Computed values

With HSE06 hybrid DFT, we obtain for the (10-11) surface of Mn2Te3 (P63/mcm) (6.1 Å film) a magnetic moment of 1.60 Bohr magnetons per atom.
With PET-OMAD-S (machine-learned potential), we obtain for a neutral C_{i} center in RhPd3 (No. 221) (palladium-rich, 32 atoms/cell) a formation energy of 0.44 eV.
With optB86b-vdW, we obtain for the (110) surface of Mg8Bi (I4/mmm) (13.7 Å film) an electronic density of states near the Fermi level (within about 0.2 eV) of 0.503 states/eV per atom.
Calculations on Ca2AgIn (No. 225) with HISS yield a theoretical band-gap energy of 0.00 eV.
Calculations on Sr2Rh4ZnSn3 (C222) with DFT (PBEsol) yield an electronic density of states near the Fermi level (within about 0.4 eV) of 0.465 states/eV per atom.
Calculations on a (110)-oriented surface of AuAg5 (No. 123) (4.1 Å thick film) with r2SCAN meta-GGA yield a surface energy γ of 1.05 J m⁻².
With r2SCAN meta-GGA, we obtain for an As_{Si} center in orthorhombic zinc silicon nitride (1 out of 8) a theoretical largest gap near EF of 2.262 eV and a theoretical electronic gap between occupied and empty levels of 0.487 eV.
Calculations on a neutral S_{i} center in Ba3Nb2S7 (No. 139) (24 atoms per supercell, pure elements as reference) with r2SCAN meta-GGA yield a formation energy of 0.73 eV.